## Al₃Sc (scandium trialuminide) (Pm3̄m, No. 221), Sc substituting for Al at the (111) coherent twin boundary, mirror-type twin boundary, with respect to the same species on its bulk site
RPBE on rescaled r2SCAN geometries (VASP) results
remark: not checked against measurements
segregation energy at a site with 8 aluminum and 4 scandium neighbours, 0.0 Å from the fault centre: 0.047 eV
segregation energy at a site with 8 aluminum and 4 scandium neighbours, 2.3 Å from the fault centre: -0.059 eV